DFT results

We ran DFT-PBEsol on ordered Sn0.125Si0.875C [Cm] (-1% biaxial strain in the (001) plane) and found that its calculated direct band gap is 1.073 eV. We ran rigid-ion Morse (force field) on O6SnSr2Zr [I4/m] (remark: doubtful) and found that its structural energy difference relative to the Amm2 form is -12.61 meV atom⁻¹. We ran LAK on As2GaIn3Sb2 [P-4m2] (remark: doubtful: it includes the strain energy of another functional's geometry) and found that its formation enthalpy is -0.36 eV atom⁻¹. When Al2CoIr [P4/mmm] (+0.8% uniaxial strain along [100]) is calculated with DFT-PBEsol, the magnetic moment per atom is 0.05 μB/atom.